Calculated properties

Formula & Symmetry & Case & Functional & Remark & Result \\
\hline
B1 magnesium oxide & - & Mg-site Hg, charge +1, spin 1/2, about D4h symmetry, nucleus: Hg with 6 O at 2.17 to 2.29 Å, part of the defect and with the most spin & PBEsol on HSE06 geometries & - & spin density integrated over the atom's Voronoi cell 0.224 electrons \\
diamond-cubic germanium & - & substitutional Pt, at the measured lattice, charge +1, spin 1/2, about C3v symmetry, nucleus: Ge with 1 Pt at 2.41 Å and 3 Ge at 2.44 to 2.48 Å, 2.41 Å from the atom with the most spin, mean of 3 alike & DD-PBE0 on HSE06 geometries & sensitive to the k-mesh & spin density integrated over the atom's Voronoi cell 0.035 electrons \\
disilicon dinitride oxide (Si$_{2}$N$_{2}$O) & Cmc2$_{1}$ & C–C defect pair ($\mathrm{C_{N}}$–$\mathrm{C_{N}}$), charge 0, spin 1, about C1 symmetry, nucleus: Si with 1 O at 1.62 Å, 1 N at 1.72 Å and 2 C at 1.81 to 1.82 Å, 1.82 Å from the atom with the most spin & r2SCAN on HSE06 geometries & - & spin density integrated over the atom's Voronoi cell 0.025 electrons \\
alpha-quartz SiO2 & P3221 & Sn on Si's site next to interstitial Cu, charge 0, spin 1/2, about C1 symmetry, nucleus: Cu with 3 O at 1.97 to 2.05 Å, part of the defect, 3.0 Å from the atom with the most spin & hybrid DFT (HSE06) & this charge is never the stable one & spin density integrated over the atom's Voronoi cell 0.011 electrons; s-projected spin magnetization within the atom's PAW sphere -0.001 electrons; d-projected spin magnetization within the atom's PAW sphere 0.012 electrons \\
cubic Y2O3 & Ia-3 & Hf on Y's site next to Zr on Y's site, charge +1, spin 1/2, on the Y site with 6 O at a mean 2.28 Å and the Y site with 6 O at a mean 2.28 Å, about C1 symmetry, nucleus: Y with 6 O at 2.23 to 2.44 Å, 3.82 Å from the atom with the most spin & hybrid DFT (HSE06) & - & spin density integrated over the atom's Voronoi cell 0.130 electrons; s-projected spin magnetization within the atom's PAW sphere 0.005 electrons; net p-electron spin within the atom's projector augmented-wave sphere 0.019 electrons; d-projected spin magnetization within the atom's PAW sphere 0.058 electrons; f-projected spin magnetization within the atom's PAW sphere 0.004 electrons \\
hexagonal La2O3 & P-3m1 & Co on La's site, charge +1, spin 5/2, about C3v symmetry, nucleus: La with 7 O at 2.32 to 2.72 Å, 3.35 Å from the atom with the most spin, mean of 3 alike & r2SCAN on HSE06 geometries & - & spin density integrated over the atom's Voronoi cell 0.001 electrons \\
monoclinic hafnium oxide & - & W–Mg defect pair ($\mathrm{W_{Hf}}$–$\mathrm{Mg_{Hf}}$), charge -1, spin 1/2, about C1 symmetry, nucleus: Hf with 7 O at 2.04 to 2.23 Å, 3.42 Å from the atom with the most spin & PBEsol on HSE06 geometries & - & spin density integrated over the atom's Voronoi cell 0.007 electrons \\
β-Ga2O3 & C2/m & Be on Ga's site next to In on Ga's site, charge +1, spin 1, on the Ga site with 4 O at a mean 1.84 Å and the Ga site with 6 O at a mean 2.00 Å, about C1 symmetry, nucleus: Ga with 6 O at 1.91 to 2.11 Å, 4.19 Å from the atom with the most spin & DD-PBE0 on HSE06 geometries & - & spin density integrated over the atom's Voronoi cell -0.005 electrons \\
beta-silicon nitride & - & N-site Se, charge -2, spin 1/2, on the N site with 3 Si at a mean 1.74 Å, about C1 symmetry, nucleus: Si with 3 N at 1.79 to 1.86 Å, 1 Se at 2.36 Å and 1 Si at 2.45 Å, 2.99 Å from the atom with the most spin & PBEsol on HSE06 geometries & this charge is never the stable one & spin density integrated over the atom's Voronoi cell 0.103 electrons \\
zinc-blende gallium phosphide & F$\bar{4}$3m & O–Cd defect pair ($\mathrm{O_{P}}$–$\mathrm{Cd_{Ga}}$), charge -1, spin 1/2, about C3v symmetry, nucleus: Ga with 4 P at 2.36 to 2.38 Å, 4.0 Å from the atom with the most spin, mean of 6 alike & r2SCAN on HSE06 geometries & this charge is never the stable one; probably depends on the cell's size & spin density integrated over the atom's Voronoi cell 0.016 electrons \\
4H-SiC & P63mc & O on C's site next to S on C's site, 4H polytype, charge +1, spin 1/2, on the hexagonal site of C and the hexagonal site of C, about C1 symmetry, nucleus: Si with 3 C at 1.83 to 1.85 Å and 1 S at 2.18 Å, 3.05 Å from the atom with the most spin & hybrid DFT (HSE06) & probably depends on the cell's size; sensitive to the k-mesh & spin density integrated over the atom's Voronoi cell 0.062 electrons; s-projected spin magnetization within the atom's PAW sphere 0.001 electrons; net p-electron spin within the atom's projector augmented-wave sphere 0.015 electrons; d-projected spin magnetization within the atom's PAW sphere 0.007 electrons \\
tetragonal rutile tin dioxide & - & Sn-site Ag, charge 0, spin 1/2, about C2h symmetry, nucleus: Sn with 6 O at 2.02 to 2.07 Å, 3.74 Å from the atom with the most spin, mean of 2 alike & DD-PBE0 on HSE06 geometries & - & spin density integrated over the atom's Voronoi cell 0.000 electrons \\
wurtzite gallium nitride & P6$_{3}$mc & S–Fe defect pair ($\mathrm{S_{N}}$–$\mathrm{Fe_{Ga}}$), charge 0, spin 2, about Cs symmetry, nucleus: Fe with 3 N at 1.97 to 2.05 Å and 1 S at 2.29 Å, part of the defect and with the most spin & r2SCAN on HSE06 geometries & - & spin density integrated over the atom's Voronoi cell 3.472 electrons \\
ZB gallium arsenide & - & Ta interstitial, charge +1, spin 1, about C3v symmetry, nucleus: Ta with 4 Ga at 2.52 to 2.70 Å and 6 As at 2.83 to 2.89 Å, part of the defect and with the most spin & hybrid DFT (HSE06) & - & spin density integrated over the atom's Voronoi cell 1.256 electrons; s-projected spin magnetization within the atom's PAW sphere 0.167 electrons; d-projected spin magnetization within the atom's PAW sphere 1.003 electrons \\
diamond cubic silicon & - & Cr–Au defect pair ($\mathrm{Cr_{i}}$–$\mathrm{Au_{Si}}$), charge -1, spin 2, about Cs symmetry, nucleus: Si with 3 Si at 2.34 to 2.36 Å, 1 Au at 2.48 Å and 1 Cr at 2.68 Å, 2.68 Å from the atom with the most spin, mean of 2 alike & DD-PBE0 on HSE06 geometries & sensitive to the k-mesh & spin density integrated over the atom's Voronoi cell -0.061 electrons \\
sapphire (alumina) & - & Cu–N defect pair ($\mathrm{Cu_{i}}$–$\mathrm{N_{O}}$), charge +3, spin 3/2, about C1 symmetry, nucleus: Cu with 5 O at 1.91 to 1.98 Å, 1 N at 1.93 Å and 1 Al at 2.28 Å, part of the defect, 1.93 Å from the atom with the most spin & DD-PBE0 on HSE06 geometries & - & spin density integrated over the atom's Voronoi cell 0.977 electrons \\